Calculated properties

PBE0 predicts that InF3 (indium(III) fluoride) (space group Pm-3m) (keeping the ScF3 lattice) has a calculated lowest direct bandgap of 8.530 eV. Experimentally, unstrained InF3 (R-3c) has a band gap of 8.2 eV.
r2SCAN meta-GGA gives Y2Pd2O5 (space group P4_2/m) a calculated lowest direct bandgap of 1.737 eV.
DSH predicts that SiSeS (space group Pbcm) (Pbcm ordering, 67% unlike pairs) has a calculated lowest direct bandgap of 4.564 eV.
HSE06 hybrid DFT gives PtI2Br (space group C2/c) ((001) biaxial strain, ε = -1%) a calculated lowest direct bandgap of 1.058 eV.
SG4 predicts that Ac2NOCl (space group P3m1) has a calculated lowest direct bandgap of 2.199 eV.
TPSSh gives Ba5Bi2O2 (space group P4/mmm) a calculated lowest direct bandgap of 0.675 eV.
DFT-LDA gives Cs2SnH5F (space group I4mm) a calculated lowest direct bandgap of 2.345 eV.
DD-r²SCANH gives Be2CuScTe4 (space group I-42m) a calculated lowest direct bandgap of 2.295 eV.